Computed values

| crystal | symmetry | case | functional | computed electronic band gap [eV] | lab value |
|---|---|---|---|---|---|
| nickel monoaluminide | P6/mmm | - | hybrid DFT (HSE06) | 0.00 | NiAl (CsCl structure, Pm-3m): band gap 0 eV (metallic, no gap) |
| MgAgCu$_{2}$ | P4/mmm | keeping the MgRhCu$_{2}$ lattice | HISS | 0.00 | - |
| CaCdCu$_{4}$O$_{6}$ | Pmm2 | (100) plane strained biaxially by +3%, remaining dimensions unchanged | hybrid DFT (HSE06) | 0.00 | - |
| KInMoWO$_{8}$ | P3m1 | - | r²SCAN0 | 6.82 | - |